Computed values

Formula	Space group	Case	Theory	Remark	Substitution energy E_sub [eV]
Sn2GeSi3N8	C2	Al on the Si site (site 1 of 2), 1-in-6 replacement	PET-OMat-S (machine-learned potential)	-	0.7
Ir2PtNiSi4	Pm	Sb on the Si site (site 2 of 4), 1-in-16 replacement	r2SCAN meta-GGA	-	1.7
HfTi2C3	P-3m1	Zr substituting for Hf, 1 in 4	DFT (PBE)	-	0.3
FeNiAs4	R-3m	Ru on the Fe site, 1-in-4 replacement	DFT (PBEsol)	-	-0.1
ZrSnSe4	P2/m	Sb on the Se site (next to 2 Sn and 1 Zr), 1-in-16 replacement	PBE+D3(BJ)	-	1.2
TiPt3Si4	Pm	As substituting for Si (site 1 of 4), 1 in 16	DFT (PBEsol)	doubtful: it includes the strain energy of another functional's geometry	0.6
In2AlN3	P3m1	Ge on the Al site (site 2 of 2), 1-in-6 replacement	DFT (PBE)	doubtful: it includes the strain energy of another functional's geometry	3.0
CoNi3Si4	R3	Ga substituting for Si (next to 1 Co, 6 Ni and 6 Si), 1 in 16	r2SCAN meta-GGA	-	-0.2
NbWSe4	P-6m2	Fe on the W site, 1-in-4 replacement	rVV10	-	1.6
sinoite (Si2N2O)	-	B on the Si site, 1-in-12 replacement	DFT (PBE)	-	3.0
GaAlO3	P-1	Cd on the Al site, 1-in-6 replacement	DFT (PBE)	doubtful: it includes the strain energy of another functional's geometry	6.9
Ag2Se	P212121	S on the Se site, 1-in-8 replacement	LAK	doubtful: it includes the strain energy of another functional's geometry	0.0
AlBN2	Pm	S on the N site (4-fold site), 1-in-16 replacement	SevenNet-l3i5 (machine-learned potential)	doubtful	1.0
GeSb2Se2Te2	R3m	Zn on the Sb site (next to 6 Se), 1-in-8 replacement	DFT-LDA	doubtful: it includes the strain energy of another functional's geometry	0.1
Mg3ZnO4	R-3m	F substituting for O (next to 3 Mg and 3 Zn), 1 in 16	DFT (PBE)	doubtful: it includes the strain energy of another functional's geometry	1.1
krutaite (CuSe2)	-	Co on the Cu site, 1-in-8 replacement	DFT (PBEsol)	-	-0.9
rock-salt HfN	Fm-3m	B substituting for N, 1 in 16	DFT (PBE)	doubtful	1.4
MgCd4Se3Te2	Cm	Li on the Cd site (site 4 of 4), 1-in-12 replacement	PET-MAD-S 1.6+D3(BJ) (machine-learned potential)	-	-0.7
BiSbSTe2	-	Pb substituting for Bi in a sheet, 1 in 4	DFT (PBE)	doubtful	0.5
TaNb2C3	P-3m1	Ti on the Nb site, 1-in-8 replacement	PET-OMat-S (machine-learned potential)	-	-1.0
WMoTe4	P-6m2	Bi on the Te site (next to 3 W), 1-in-16 replacement	DFT-LDA	doubtful: it includes the strain energy of another functional's geometry	1.5
eta-Hf3N2	-	W on the Hf site (3-fold site), 1-in-21 replacement	PET-OMat-S (machine-learned potential)	-	1.7
Sn2CGe	Cm	Al on the Sn site (next to 1 C), 1-in-18 replacement	revPBE+D3(BJ)	doubtful: it includes the strain energy of another functional's geometry	-0.8
In2PAs	Pmn21	Se on the As site, 1-in-8 replacement	DFT (PBEsol)	doubtful	-0.2
LiBiCl6	R-3	Na on the Li site, 1-in-4 replacement	WC	doubtful: it includes the strain energy of another functional's geometry	0.0
Zr2W2C3	R3m	Fe substituting for W (site 1 of 2), 1 in 8	DFT (PBEsol)	-	1.1
ScAlSe3	P3m1	Cd on the Al site, 1-in-7 replacement	rev-vdW-DF2	doubtful	1.0
InGaN2	R3m	Pb on the Ga site, 1-in-7 replacement	DFT (PBE)	-	2.6
Ge3Si5	Pmm2	Sb on the Ge site (site 2 of 2), (001)-oriented, in-plane biaxial strain of +1.5%, 1 of 12 sites doped	PET-OMAD-S (machine-learned potential)	-	0.7
ThSc3As4	Pm-3m	La substituting for Th, 1 in 4	rev-vdW-DF2	doubtful: it includes the strain energy of another functional's geometry	-0.1
InGaAl2P4	R3m	Cd substituting for Al (site 1 of 2), 1 in 8	DFT-LDA	doubtful: it includes the strain energy of another functional's geometry	1.8
zinc-blende ZnO	-	Cu on the Zn site, 1-in-16 replacement	DFT (PBEsol)	-	2.7